crystal & symmetry & case & method & remark & result \\
\hline
gaseous S(OiPr) & - & name: isopropoxosulfur & ωB97M-V//ωB97X-D3(BJ) & not checked against measurements & adiabatic electron affinity (EA_a) 1.64 eV \\
Sb substituting for Si at the coincidence interface of tetragonal WSi2(110) with Ti-terminated TiN(111) & - & solute coverage 1 atom per 0.71 nm², 4:9 coincidence cell, 0.2° rotation, TiN strained 1.2% and 0.4% & DFT (r2SCAN) & not checked against measurements; an idealized interface, with no sites tried inside the TiN; the conductor would break within itself first & E_seg at the TiN fracture surface vs. a bulk WSi2 substitutional site (negative = bound) -3.55 eV \\
the gas-phase dissociative ionization e⁻ + Ru(EtCp)Me(CO)2 → RuMe(CO)2 + EtCp⁺ + 2 e⁻ & - & - & B2GP-PLYP-D3(BJ)//ωB97X-D3(BJ) & not checked against measurements; a ground state's spin is unsure & thermochemical onset at 0 K 12.47 eV \\
a shorted capacitor of tetragonal (P4mm) PbTiO3 (001) between Cr(001) electrodes & - & 17 cation planes thick, ending in PbO, bcc Cr strained to fit the film, abrupt single-domain model & LDA on r2SCAN+rVV10 geometries & the same calculation in HSE06 missed its lab check; carriers spilled into the film in r2SCAN+rVV10, so barriers and fields reflect a pinned band edge, not the interface & electron Schottky barrier height with polarization pointing away from the interface -0.15 eV; n-type Schottky barrier with polarisation pointing towards the interface 0.00 eV; depth of the valence-band maximum below the electrode Fermi level (P away from the interface) 1.79 eV; E_F − E_V at the interface that the polarisation points towards 1.64 eV \\
gas-phase reaction Al(OtBu)3 + NH3 → Al(NH2)(OtBu)2 + tBuOH & - & - & PBE0-D3(BJ) & - & imaginary frequency of the transition state (absolute value) 992 1/cm; r‡(N···H), breaking 1.410 angstrom; r‡(Al···O), breaking 1.869 angstrom; interatomic distance between oxygen and hydrogen in the transition state, for the bond that forms 1.145 angstrom; interatomic distance between aluminum and nitrogen in the transition state, for the bond that forms 1.901 angstrom \\
β-Si3N4(0001) covered with NH2 (6.0 nm⁻²) and NH (6.0 nm⁻²) & - & band of the rock of CH3 bonded to C (mixed with the rock of CH2 bonded to C and N; the 3rd highest in wavenumber of 3 such; 2 modes per cell) at the reacting site after the step N-H* + Hf(NEtMe)4 → N-Hf(NEtMe)3* + HNEtMe, cell area 1.5 nm² & DFT-PBEsol & such values missed their lab check in r2SCAN+rVV10; the product may have lower forms & intensity-weighted harmonic frequency ΣI_iω_i/ΣI_i 758 1/cm \\
an O vacancy in amorphous In-Ga oxide (In:Ga = 1:1) & - & 180-atom sample no. 6, Fermi level at the conduction band minimum, against ½O2 & hybrid DFT (HSE06) & a learned potential made the glass; not checked against measurements & sum of the lowest formation energy and the long-range migration barrier, charge +2 3.42 eV \\
orthorhombic Pca2_1 Hf0.5Zr0.5O2 with Gd and Ga on 3.12% and 3.12% of the cation sites and compensating V_O on 1.56% of the O sites & - & no applied stress, one SQS realization with cell contents Hf15Zr15GdGaO63 & hybrid DFT (HSE06) & not checked against measurements & a lattice parameter 5.256 angstrom; unit-cell parameter b 5.055 angstrom; unit-cell parameter c 5.087 angstrom \\
Mo & #229 & uniaxial strain ⊥ (110), zero transverse strain & DFT (r2SCAN) & - & relative change in volume ΔV/V_0 under 1.2% tensile strain 1.2 %; relative change in volume ΔV/V_0 under 3% tensile strain 3.0 %; relative change in volume ΔV/V_0 under 6% tensile strain 6.0 %; relative change in volume ΔV/V_0 under 9% tensile strain 9.0 %; relative change in volume ΔV/V_0 under 12% tensile strain 12.0 %; relative change in volume ΔV/V_0 under 15% tensile strain 15.0 % \\
amorphous In-Ga-Zn oxide (In:Ga:Zn = 2:2:1) & - & In atom (bonded to 6 O; 2.69 Å from the defect) at interstitial H (charge +1; as a hydroxyl; nearest metals Zn at 2.4 Å, Zn at 2.4 Å, In at 2.7 Å, In at 3.4 Å and Ga at 3.5 Å) & LAK on r2SCAN geometries & such values missed their lab check, which had only other elements; a learned potential made the glass; the sign means little, as η is near 1 & ¹¹⁵In quadrupole coupling C_Q (eQV_zz/h) -130 MHz \\
alpha-quartz SiO2 & - & complex formed by a H interstitial defect and P incorporated on the Si sublattice, charge 0, atom: P with 1 H at 1.40 Å and 4 O at 1.59 to 1.67 Å, part of the defect & PBEsol ΔSCF on r2SCAN geometries & such values missed their lab check, which had only other elements & P 2p binding energy minus that of phosphorus substituting for silicon in charge state +1 -2.56 eV \\
amorphous In-Ga-Zn oxide (In:Ga:Zn = 10:1:1) & - & O atom (bonded to 4 In; 2.66 Å from the defect) at interstitial H (charge -1; as H on metal; nearest metals In at 1.9 Å, In at 1.9 Å, In at 2.4 Å, Zn at 2.7 Å and In at 3.0 Å) & DFT (r2SCAN) & not checked against measurements; a learned potential made the glass; usually not the lowest form at this charge; without the cell's charged background, about 0.2 eV higher per unit of positive charge; with the core hole its sign may differ & O 1s XPS binding energy shift (initial-state approximation) referenced to the mean of all O sites in the defect-free film -0.17 eV; initial-state contribution to the O 1s binding energy shift, referenced to the same atom with no defect present 0.01 eV \\
H in-diffusion at Al/Ir-terminated IrAl(110) & - & hydrogen coverage 2.0 nm⁻², from the most favorable site at most 2.15 Å beneath the surface to the most favorable one 2.15–4.3 Å beneath it, neglecting quantum tunneling & BEEF-vdW + harmonic transition-state theory on rescaled rev-vdW-DF2 geometries and vibrations & not checked against measurements & common logarithm of the first-order rate constant (s⁻¹) at 200 °C 4.9; common logarithm of the first-order rate constant (s⁻¹) at 300 °C 6.3; common logarithm of the first-order rate constant (s⁻¹) at 400 °C 7.3 \\
CaNiN & #131 & - & TASK & not checked against measurements & ballistic conductance per unit area across the (001) plane 0.0594 ×10¹⁵ S/m²; ballistic conductance per unit area across the (100) plane 0.605 ×10¹⁵ S/m²; ballistic conductance per unit area across the (110) plane 0.748 ×10¹⁵ S/m²; ballistic conductance per unit area across the (101) plane 0.542 ×10¹⁵ S/m²; ballistic conductance per unit area across the (111) plane 0.706 ×10¹⁵ S/m²; orientation-averaged ballistic conductance per unit area 0.543 ×10¹⁵ S/m² \\
polar orthorhombic (Pca21) ZrO2 with Ge on 3.12% of the cation sites & - & stress-free, one quasi-random Zr31GeO64 cell & DFT (LDA) & - & mean static dielectric constant at fixed strain 24.8; static relative permittivity ε_r along the long axis a at constant strain 21.0; static dielectric constant along b at fixed strain 27.0; static k value along the polar c axis at fixed strain 26.5 \\
reaction SiI2CH2CHCH2* → CH2CHCH2* + SiI2* on Si-terminated MnP-type RhSi(011) (axes b < a < c) & - & - & harmonic transition-state theory on RPBE//rev-vdW-DF2 & the barrier may be far too high, as the path may not begin at the reactant's lowest pose & log₁₀ of the forward rate constant k_f (s⁻¹) at 200 °C 7.1; log₁₀ of the forward rate constant k_f (s⁻¹) at 300 °C 8.4; log₁₀ of the forward rate constant k_f (s⁻¹) at 400 °C 9.3; log10 of the reverse rate constant in s⁻¹ at 300 °C, per site at unit coverages 5.1 \\
surface reaction HI* + F* → HF* + I* on the W(110) surface & - & - & rev-vdW-DF2 & this method missed its lab check & activation energy E_a (reference: reactants adsorbed separately) 0.09 eV \\
the gas-phase dissociative ionization e⁻ + GeOF → GeO + F⁺ + 2 e⁻ & - & - & CCSD(T)//ωB97X-D3(BJ) & not checked against measurements & thermochemical onset at 0 K 19.80 eV \\
2H-WS2 & #194 & Bi incorporated on the W sublattice, using elemental reference phases for the atomic chemical potentials & rev-vdW-DF2 with HSE06 band edges & not converged with the cell's size; a lower state may be missing; not checked against measurements & formation energy with the Fermi level at midgap 5.67 eV; thermodynamically stable charge state at E_F = E_VBM + E_g/2 -1 e \\
Al2O3 on SiO2 (both amorphous) & - & O atom (bonded to 1 Si at 1.77 Å and 2 Al at 1.89 to 1.92 Å; 1.7 Å from the defect's centre; 0.4 Å into the amorphous SiO2 from the interface) at an O vacancy (charge +2; 1.2 Å into the amorphous Al2O3 from the interface) in a stack & HSE06 ΔSCF & atoms' shifts narrowly missed their lab check; one small model of the interface; includes a wider rearrangement of the stack; includes this model's interface dipole & O 1s core-electron binding energy shift (ΔCEBE), zeroed at the interior average of the amorphous Al2O3 film without the defect 2.99 eV \\
magnesium-doped ZrO2 in the polar Pca2_1 phase, Mg on 3.12% of cation sites with compensating V_O on 1.56% of O sites & - & (001) layer, -1% biaxial strain, one quasi-random Zr31MgO63 structure, lowest polarization-inversion path found with no constraint on the path, 32 formula units & DFT (r2SCAN) & not checked against measurements; the path passes a structure below both polar states & ferroelectric switching barrier 29.9 meV per formula unit \\
amorphous HfO2 with 6.7 OH per nm² & - & reaction [C2H3O2]* + Ru(tmm)(CO)3 → [C2H3O2]Ru(tmm)(CO)2* + CO (Ru(tmm)(CO)3 = tricarbonyl(trimethylenemethane)ruthenium) at a full inhibitor layer of acetic acid (bound by AcOH + OH* → C2H3O2* + H2O; 6.7 per nm²), less one molecule per cell,, 1.19 nm² cell & HSE06-D3(BJ)//r2SCAN+rVV10 & not checked against measurements; one patch of a glass that a learned potential made & energy of the adsorbed products relative to the separated reactants 0.49 eV; ΔE_rxn (separated reactants → separated products) 0.69 eV \\
wurtzite Al0.75Sc0.25N with Mg on 4.17% of the cation sites and Si on 4.17% of the cation sites & - & stress-free, one quasi-random Al32Sc12Si2Mg2N48 cell, single domain & hybrid DFT (HSE06) & the same calculation in r2SCAN+rVV10 missed its lab check & piezoelectric strain coefficient d33 15.3 pm/V; piezoelectric strain coefficient d31 -5.6 pm/V; piezoelectric strain coefficient d15 -2.6 pm/V; piezoelectric strain coefficient d33,f of a laterally clamped film, along c 9.36 pm/V \\
Si(100)-(2×1) surface made up of H–Si–Si–OH dimers with all OH groups on one side of the row & - & band of the Si-O stretch of OH bonded to Si (one mode per cell) at the reacting site before the step O-H* + SiMe3(NMe2) → O-SiMe3* + HNMe2, cell area 1.2 nm² & rev-vdW-DF2 & not checked against measurements & infrared band strength per cell for out-of-plane polarisation 56 km/mol \\